Task: estimate the ωB97X-D3(BJ) result for gaseous GeCl3(OH)⁻ (doublet, anion of: trichloro(hydroxy)germane).
Answer: largest ∠Cl–Ge–O 104 deg

Task: estimate the ωB97X-D3(BJ) result for gaseous GeCl3(OCH2CF3) (name: trichloro(2,2,2-trifluoroethoxy)germane).
Answer: largest ∠Cl–Ge–O 111 deg

Task: estimate the ωB97X-D3(BJ) result for gaseous GeCl3(OtBu) (name: (tert-butoxy)trichlorogermane).
Answer: largest ∠Cl–Ge–O 114 deg